First-principles data

formula; symmetry; case; method; remark; result
beryllium cadmium selenide BeCdSe2; Pmc21, No. 26; (1 1 0) surface, 13.5 Å thick layer; DFT (r2SCAN); -; surface energy γ 0.32 J m⁻²
AlGa3Si2O10; Cm; -; DFT (r2SCAN); -; "average distance between Al and its 6 nearest neighbours 1.956 angstrom; average distance between Ga and its 6 nearest neighbours 2.013 angstrom"
alpha-VIr(1 0 0); -; 5.8 Å thick layer; HSE12s; -; computed band gap Eg 0.00 eV
MgFeCr3AlO8; R3m, No. 160; neutral chromium vacancy defect (VCr), 28-atom simulation cell, with respect to the elemental phases; DFT (r2SCAN); "not the ground state; doubtful: the run may have ended in a false, metastable or unconverged electronic or spin state"; E_form 4.34 eV
ScMnPt2 intermetallic; I4/mmm, No. 139; -; DFT-PBEsol; -; "C12 119.6 GPa; C13 146.3 GPa; C33 266.5 GPa; C44 92.15 GPa; largest on-site spin moment 3.817 Bohr magnetons; ν (Hill average) 0.309"
strontium calcium lead selenide Sr2CaPbSe4; P2/m, No. 10; substitutional aluminum impurity at the lead site (AlPb), on 1 of 4 sublattice sites; DFT (r2SCAN); -; "computed largest spacing between adjacent energy levels near the Fermi level 1.304 eV; computed E_gap (HOMO-LUMO) 0.465 eV"
Cu6SnO8; Fm-3m; neutral O interstitial, 30-atom cell, from the pure elements; DFT-PBEsol; -; E_form 0.69 eV
FeIr8; I4/mmm; (100) surface, 8.1 Å film; DFT (r2SCAN); doubtful; net magnetic moment μ 0.22 μB per atom
Cd6Zn2SSe7; P3m1, No. 156; neutral interstitial sulfur (S_i), 48-atom simulation cell, with respect to the elemental phases; DFT-PBEsol; -; E_form 0.90 eV
TiSi2NbC4; P3m1; neutral O interstitial, 32-atom cell; MS0; -; DOS within ~0.4 eV of EF 0.165 states/eV per atom
Cr3Si-type Nb3Pt; -; substitutional nickel impurity at the platinum site (NiPt), x_Ni = 12.5%; DFT (r2SCAN); doubtful: the average over energy may be far from the value at the Fermi level itself, and can even change the other way; DOS within ~0.4 eV of EF 1.049 states/eV per atom
V3W3Mo2; Immm; -; DFT-PBEsol; -; B0 269 GPa